[r2SCAN meta-GGA] Ag3In2Sn (space group P4/mmm), Hg substituting for In, 1 in 8: DOS near EF (about ±0.4 eV) = 0.317 states/eV per atom
[r2SCAN meta-GGA] L12 HfRh3, Zr_Hf center, 1/8 substitution: substitution energy = 0.21 eV
[DFT (PBEsol)] MoSn2 (space group #180), (0001) facet, film thickness 9.9 Å: surface formation energy = 1.26 J/m^2
[DFT (PBE)] Co2AgCu4 (space group #12), (100) facet, film thickness 10.5 Å: total magnetic moment per atom = 0.50 μ_B/atom
[rSCAN] ZrNbO4 (space group #115): calculated band gap Eg = 0.00 eV
[DFT (PBEsol)] TiAu2 (space group #139), (001) facet, film thickness 12.7 Å: DOS near EF (about ±0.2 eV) = 1.066 states/eV per atom, spin polarization near the Fermi level = 10.36 %, largest atomic spin magnetic moment = 0.316 μ_B
[PW91] WIrO4 (space group #113), Nb_W center, 12.5% Nb doping: DOS near EF (about ±0.4 eV) = 0.426 states/eV per atom
[DFT (PBE)] HgZnS2 (space group #156), neutral Hg_Zn center (site 2 of 3), 36-atom simulation cell: average outward breathing displacement of the defect's nearest neighbours = 0.179 Å, largest atomic shift in the host crystal = 0.227 Å
[DFT (PBEsol)] NbCrC (space group #129), (100) facet, film thickness 4.6 Å (remark: doubtful): surface formation energy = 3.53 J/m^2
[r2SCAN+D3(BJ)] TaWS4 (space group #187), Bi_Ta center, 1/4 substitution: substitution energy = 5.58 eV
[DFT (PBEsol)] CsK3Se5S (space group P1): CsK3Se6–CsK3S6 mixing energy (Cm endmembers as reference) = 0.029 meV per atom
[DFT (PBE)] Mg (space group #166), (0001) facet, film thickness 13.0 Å (remark: doubtful): DOS near EF (about ±0.2 eV) = 0.430 states/eV per atom